First-principles data

We ran r²SCAN+U on RaFe2(P2O7)2 (P-1) and found that its Néel temperature TN is 25 K, its mean-field ordering temperature is 42 K, its TCW is -55 K, its magnon bandwidth is 4.9 meV, its maximum magnon velocity is 3.0 km s⁻¹ and its velocity of the slowest spin waves is 0.78 km s⁻¹.